Si substituting for Al at the coincidence interface of Al3Sc(111) with Ru(0001), most stable site, one solute atom per 0.87 nm², matched at 3:13 surface cells, rotated by 16.1°, Ru strained by 2.7% and 2.7% by r2SCAN (remark: an idealized interface, with no sites tried inside the Ru) => shortest Si-Ru distance from the solute 2.32 Å, shortest Si-Al distance from the solute 2.53 Å, shortest Si-Sc distance from the solute 2.78 Å, Bader charge on the Si solute atom -0.67 e, Voronoi volume of the Si solute 15.9 Å3